Simulation summary

According to DFT (PBEsol), the neutral Ba vacancy (15-fold site) in Ba2YB2O6Cl (space group P21/m) (supercell of 48 atoms) has a calculated widest gap near the Fermi level of 4.436 eV and a calculated gap between filled and empty levels of 0.000 eV.

As measured, undoped Ag2ZnSiS4 (monoclinic, Pc) has a band gap of 3.28 eV (direct). At the HSE06 hybrid DFT level, Cu incorporated on the Zn sublattice in wurtz-kesterite Ag2ZnSiS4 (1/4 substitution) shows a calculated widest gap near the Fermi level of 2.193 eV, a calculated gap between filled and empty levels of 0.534 eV, a net spin moment of the cell of 1 μB and a largest spin moment on one atom of 0.411 μB.

According to r2SCAN50, the neutral P vacancy in LiCdPSe4 (space group I-4) (supercell of 35 atoms) (remark: doubtful) has a calculated widest gap near the Fermi level of 3.520 eV.

According to HSE06 hybrid DFT, Sb substituting for Ge in Ca2GaGeAs (space group P21/m) (1 in 6) has a calculated widest gap near the Fermi level of 0.265 eV and a calculated gap between filled and empty levels of 0.000 eV.